Q: What does rev-vdW-DF2 give for CH2CHCC adsorbed on Mo(111)?
A: The shortest bond from adsorbate C to surface Mo is 2.11 Å, the longest C-C bond length within the adsorbate is 1.47 Å and the longest C-H bond length within the adsorbate is 1.12 Å.

Q: What does r²SCAN+rVV10 give for 1,3-dimethylimidazol-2-ylidene adsorbed on bare β-Mo2N(001) (molecular adsorption, coverage 0.69 nm⁻²) (remark: the surface is metastable, as it has a lower form)?
A: The shortest bond from adsorbate C to surface Mo is 2.03 Å, the shortest bond from adsorbate N to surface Mo is 2.27 Å and the largest change in C-N bond length on adsorption is 0.120 Å.